First-principles data

Ge4S2SeTe in I-4m2, at 8 GPa
functional: DFT-PBE
length of lattice vector a: 5.467 Å
c: 10.85 Å
ρ: 5.747 g cm⁻³
⟨dNN⟩: 2.631 Å
shortest Se–neighbor distance in the first coordination shell: 2.738 Å
first-shell Se bond distance (max.): 2.795 Å

HgGeN2 in P3m1, No. 156
functional: PET-MAD-S 1.6 (machine-learned potential)
B0: 129 GPa

Sr2HfNbO6 in P4/mmm
functional: DFT-PBE
average volume per atom: 13.9 Å³ per atom

ordered MgCuSi0.5Ge0.5O4 in Imm2, No. 44
functional: DFT-PBE
remark: doubtful: it includes the strain energy of another functional's geometry
ΔEf: -1.82 eV atom⁻¹

Ta3CaSr2O9 in Cmmm, No. 65
functional: MACE-MPA-0 (machine-learned potential)
ΔEf: -2.98 eV atom⁻¹

ordered MgSe0.8Te0.2 in I-4m2, No. 119
functional: PBEsol+D3(BJ)
average volume per atom: 26.6 Å³ per atom

GeBi4Te7 in P-3m1, -1% uniaxial strain along [0001]
functional: GFN1-xTB (tight binding)
average volume per atom: 28.8 Å³ per atom

Ru3Nb2 in R-3m, No. 166
functional: revTPSS
density of states N(E) averaged over approximately EF ± 0.2 eV: 1.134 states/eV per atom

AlInO3 in P63/mmc, No. 194, at p = 9 GPa
functional: HSE06@PBE
calculated VBM–CBM gap: 4.09 eV

SnMgO2, sheet
functional: PW91
remark: doubtful
ionisation energy: 3.83 eV

cubic GeTe in Fm-3m
functional: DFT (LDA)
remark: doubtful: the gap is so narrow that the bands may be crossed or inverted
calculated lowest direct bandgap: 0.090 eV

TaNb2TiC4 in P2/m, No. 10, -0.8% biaxial strain parallel to (010)
functional: DFT (r2SCAN)
average volume per atom: 10.8 Å³ per atom

HfBa3O5 in I4/mcm, No. 140
functional: DFT-PBE
remark: doubtful
hole effective mass mh* harmonically averaged over directions: 1.192 m0

TiLa2O5 in Pnma, No. 62, ε_[100] = +0.8%, uniaxial
functional: DFT (r2SCAN)
first-shell Ti bond distance (max.): 2.024 Å
average Poisson strain: -0.265 %

ScZnInO4 in R3m
functional: SevenNet-l3i5 (machine-learned potential)
remark: without LO-TO splitting
highest-frequency Γ mode without LO–TO splitting: 586 cm^-1

VSrB3O7 in Cmme, No. 67
functional: PBE+U
ΔEf: -2.97 eV atom⁻¹